Compound; Symmetry; Case; Functional; Remark; Result
PbCdSnTe3; Imm2; (100) face, 6.6 Å film; vdW-DF2; -; E_vac − EF 4.9 eV
B4 MgSe; -; P-on-Se substitution, 1 in 24; AM05; doubtful: it includes the strain energy of another functional's geometry; ΔE_sub 3.1 eV
Hf3SSe5; Cm; -; GW (G₀W₀@r2SCAN); -; theoretical electronic band gap 1.4 eV
tetragonal SrCuO2; -; Na-on-Sr substitution, 1 in 8; r²SCAN; -; mean density of states in a window of roughly ±0.4 eV centred on EF 0.218 states/eV per atom